| crystal | case | method | remark | result |
|---|---|---|---|---|
| bare α-Al2O3(0001) | surface Al atom (bonded to 3 O, and to O of the adsorbate; 0.4 Å above the adsorbate-free surface's top heavy atom) beside reacted AlMe2(OiPr) (split into C4H10AlO (on Al and O) and CH3 (on Al)), coverage 0.73 per nm² | PBEsol ΔSCF on r2SCAN+rVV10 geometries | its lab check passed, but had no case like this; its calibration, in a metal, may not carry over; other products may be lower | Al 2p3/2 BE (vs. E_vac of the adsorbate-free surface, one-point calibration to experiment) 78.80 eV |
| Au_2 cluster adsorbed on the α-cristobalite SiO2(101) surface at a coverage of 4.9 single silanols/nm² | most stable isomer lying flat on the surface | r2SCAN+rVV10 | may include a change of the surface itself; the flat form isn't level | shortest Au-Au distance in the cluster 2.48 Å; shortest adsorbate–O(surface) distance 2.21 Å; total Bader charge of the cluster -0.03 e; net Hirshfeld spin moment of the cluster 0.0 μ_B; energy to detach the cluster from the support with its shape held frozen (positive if bound) 1.21 eV |